First-principles data

r2SCAN meta-GGA gives rhombohedral Ba₂PtPdGa₆ (R3̄m) an E_f of -0.6 eV per atom.

PET-OMAD-S (machine-learned potential) gives tetragonal Ti₄MoWP₄ (P4/m) an E_f of -1.0 eV per atom.

HSE06 hybrid DFT predicts that hexagonal Sc₅Te₃ (P6₃/mcm) has an E_f of -0.9 eV per atom.

PET-MAD-S 1.6 (machine-learned potential) predicts that orthorhombic Li₄AgCu (Amm2) has an E_f of 0.0 eV per atom.

HSE06 hybrid DFT gives monoclinic Fe₄Pt₄Pd₂Mn₅Ni (P2/m) (remark: not the ground state; doubtful: it includes the strain energy of another functional's geometry) an E_f of -0.4 eV per atom.

r2SCAN+SOC gives YSbS3 (P21/m) (remark: doubtful: it includes the strain energy of another functional's geometry) an E_f of -1.3 eV per atom.

DFT-LDA predicts that LaY3Zn3Ga (R3m) (remark: doubtful: it includes the strain energy of another functional's geometry) has an E_f of -0.4 eV per atom.

HSE06 hybrid DFT predicts that A15 Nb₃Pt (remark: doubtful: it includes the strain energy of another functional's geometry) has an E_f of -0.5 eV per atom.

r2SCAN meta-GGA gives Y3ScPt4Ag4 (Cm) an E_f of -0.9 eV per atom.

DFT-LDA predicts that tetragonal ordered Hf₀.₅Ti₀.₅N (I4₁/amd) has an E_f of -2.4 eV per atom.

Experiment gives Cu3Al (phase not stated) a formation enthalpy of -16.8 kcal/mol (298 K). DFT (PBEsol) predicts that Cu3Al (P63/mmc) has an E_f of -0.2 eV per atom.

BLYP predicts that HfZrTi6Ge4 (Amm2) has an E_f of -0.5 eV per atom.

SevenNet-0 (machine-learned potential) gives monoclinic NaAg₃Te₄O₁₄ (C2/m) an E_f of -0.9 eV per atom.

r2SCAN meta-GGA predicts that tetragonal VWSn (I4/mmm) has an E_f of 0.0 eV per atom.

HSE06 hybrid DFT gives monoclinic TiMo₂Si₃Ge₃ (C2) an E_f of -0.4 eV per atom.

PET-OMat-S (machine-learned potential) predicts that orthorhombic SrAg₂InGa (Imm2) has an E_f of -0.3 eV per atom.

rVV10 gives hexagonal SrIrO₃ (P6₃mc) an E_f of -1.8 eV per atom.

DFT-LDA predicts that monoclinic Ag₂CdHg₃Al₂S₈ (C2) (remark: doubtful: it includes the strain energy of another functional's geometry) has an E_f of -0.6 eV per atom.

PBEsol+D3 gives monoclinic RbLiH₂Br₂Cl₂ (C2) an E_f of -1.4 eV per atom.

DFT-LDA predicts that orthorhombic ordered GaP₀.₂Sb₀.₈ (Imm2) (remark: doubtful: it includes the strain energy of another functional's geometry) has an E_f of -0.2 eV per atom.

DFT (PBEsol) predicts that orthorhombic Rb₂PdSSe (Imm2) has an E_f of -0.9 eV per atom.

r2SCAN+SOC predicts that monoclinic Ag₃In₂Sn₂ (C2/m) (remark: doubtful: it includes the strain energy of another functional's geometry) has an E_f of 0.1 eV per atom.

PET-OMAD-S+D3(BJ) (machine-learned potential) predicts that orthorhombic SbAsTe₃ (Pnma) has an E_f of 0.0 eV per atom.

DFT (PBEsol) predicts that ScHfTi2Sb2 (I4mm) has an E_f of -0.7 eV per atom.

SevenNet-0 (machine-learned potential) gives monoclinic Ca₆O₅F (C2/m) an E_f of -2.9 eV per atom.

HSE06 hybrid DFT gives monoclinic SrIn₂O₄ (P2₁/m) an E_f of -2.0 eV per atom.

optPBE-vdW predicts that triclinic TaNb₃Mo (P1̄) (remark: doubtful: it includes the strain energy of another functional's geometry) has an E_f of -0.1 eV per atom.

HSE06 hybrid DFT predicts that a sheet of monoclinic PdTeO₃ (P2₁/m) (number of layers: 1) (remark: doubtful: it includes the strain energy of another functional's geometry) has an E_f of -0.7 eV per atom.

DFT (PBEsol) gives tetragonal Ti₁₂CuNi₃ (I4/mmm) an E_f of -0.2 eV per atom.

PET-OMat-S (machine-learned potential) gives hexagonal La₃PuBr₁₂ (P6̄) an E_f of -2.1 eV per atom.

r2SCAN meta-GGA gives monoclinic YAgSnPbS₄ (P2/m) an E_f of -1.0 eV per atom.

GAM gives trigonal ordered Sn₀.₅Ge₁.₅C (P3m1) (remark: doubtful: it includes the strain energy of another functional's geometry) an E_f of 0.8 eV per atom.